crystal  theory  result
NiGa on AlP(110)  DFT (r2SCAN)  γ<sub>int</sub> 0.999 J m⁻²
Co<sub>2</sub>Al<sub>9</sub>(001) [P2<sub>1</sub>/c]/NdHg(100) [Pm-3m] junction  r²SCAN+rVV10  ideal work of separation (W<sub>sep</sub>) 2.51 J m⁻²; minimum interfacial distance 2.47 Å; contact potential 1.14 eV